DFT results

Within r2SCAN-D4//ωB97X-D3(BJ), an intermediate of the gas-phase protolysis Co(EtCp)2 + HCl → Co(EtCp)Cl + EtCpH (doublet, whose only reacting bonds are the old Co-C and the new H-C; EtCpH: 1-ethylcyclopentadiene) (remark: not checked against measurements) is found to have an enthalpy at 298 K relative to the separated reactants of 44.6 kJ/mol.

Within PBE0-D3(BJ)//ωB97X-D3(BJ), a reaction intermediate of RhF₆ + Zn(C₂H₅)₂ → Rh(C₂H₅)F₅ + Zn(C₂H₅)F (ligand exchange, gas phase) (quartet, whose only reacting bonds are the old Zn-C and the new Zn-F) (remark: not checked against measurements) is found to have an enthalpy at 298 K relative to the separated reactants of -344.8 kJ/mol.

the reactant complex of the gas-phase oxidative addition CoCl2 + CH4 → CoH(CH3)Cl2 (quartet) was studied in PW6B95-D3(BJ)//ωB97X-D3(BJ) (remark: not checked against measurements), where its enthalpy at 298 K relative to the separated reactants equals -8.0 kJ/mol.

Within PBE0-D3(BJ)//ωB97X-D3(BJ), the product complex of the gas-phase abstraction Ni(tmeda)Cl2 + Cl → Ni(CH3N(CH2)CH2CH2N(CH3)CH3)Cl2 + HCl (doublet; tmeda: tetramethylethylenediamine) (remark: not checked against measurements; spin-contaminated) is found to have an enthalpy at 298 K relative to the separated reactants of -131.9 kJ/mol.